Pb4Ti2ZrSnO12 (Fmm2) by DFT (PBEsol) -> E_form -2.19 eV atom⁻¹
Cd3STe2 (Imm2) by hybrid DFT (HSE06) -> E_form -0.64 eV atom⁻¹
PdNi5Te3Se5 (Cm) by DFT (r2SCAN) -> E_form -0.31 eV atom⁻¹
RuFeSi (Cmcm, No. 63) by hybrid DFT (HSE06) (remark: doubtful) -> E_form -0.44 eV atom⁻¹
W₂Si (Fddd, No. 70) by hybrid DFT (HSE06) (remark: doubtful: it includes the strain energy of another functional's geometry) -> E_form -0.15 eV atom⁻¹
Na₂MoCl₅F (Cm, No. 8) by DFT (PBEsol) -> E_form -1.51 eV atom⁻¹
MnFePt₂Ni₇ (Cm, No. 8) by DFT (r2SCAN) -> E_form -0.11 eV atom⁻¹
BaInAgSSe₂ (Cmcm, No. 63) by rSCAN (remark: doubtful: it includes the strain energy of another functional's geometry) -> E_form -1.09 eV atom⁻¹
CGeSi₃ (Imm2, No. 44) by PET-MAD-S 1.6 (machine-learned potential) -> E_form 0.17 eV atom⁻¹
YScInAl (F-43m) by DFT (LDA) (remark: doubtful: it includes the strain energy of another functional's geometry) -> E_form -0.46 eV atom⁻¹
Zr₄RhGe (I422, No. 97) by hybrid DFT (HSE06) (remark: doubtful: it includes the strain energy of another functional's geometry) -> E_form -0.71 eV atom⁻¹
Sn₂Cd₂PbSeTe₄ (Cmmm, No. 65) by mBEEF (remark: doubtful: it includes the strain energy of another functional's geometry) -> E_form -0.31 eV atom⁻¹